Simulation summary

Compound	Symmetry	System	Theory	Remark	Result
Si0.5Ge0.5(100)-(2×1), with one H on each dimer atom, then modified (H replaced by Cl: 3.3 per nm²)	-	recoil ejection of Cl from the surface, kick along the outward normal to the Cl atom, which has 1 Cl-Si bond to the surface and is outermost, 1.22 nm² cell at 0 K	DFT (r2SCAN)	not checked against measurements	frozen-atom removal energy (to take neutral Cl far away with every atom frozen) 4.15 eV
gaseous SiHBrI	-	name: bromoiodosilyl radical	binary-encounter-Bethe (BEB) theory on G0W0 levels//ωB97X-D3(BJ)	not checked against measurements	total electron-impact ionization cross section at 70 eV 13.5 Å²; total electron-impact ionization cross section at 100 eV 12.3 Å²; total electron-impact ionization cross section at 200 eV 8.92 Å²; total electron-impact ionization cross section at 500 eV 4.88 Å²; total electron-impact ionization cross section at 1000 eV 2.87 Å²
HfSiO4	I4_1/amd, No. 141	(Ti_Hf–P_Si) defect complex, charge -1, spin 1, about Cs symmetry, nucleus: O with 1 P at 1.51 Å and 1 Hf at 2.13 Å, 2.73 Å from the atom with the most spin	r2SCAN on HSE06 geometries	-	quadrupole coupling eQVzz/h of ¹⁷O -5.87 MHz; net spin on the atom (in its Voronoi cell) 0.025 electrons
clean (110)-oriented In0.5Ga0.5As surface	-	O atom (bonded to C, and to Ga of the surface) of intact adsorbed HCOOH, coverage 0.69 per nm²	r2SCAN on r2SCAN+rVV10 geometries	the alloy is an ordered stand-in	Bader charge of O (ground state) -1.24 e